First-principles data

Q: What does DFT (r2SCAN) give for Sn4Ge2Si3C3 in P1, triclinic?
A: The energy of formation is 0.64 eV/atom.